Simulation summary

* monoclinic BaZrHf2O7 [C2]: mBJ (remark: doubtful) directionally averaged hole effective mass (harmonic mean) 2.683 m_0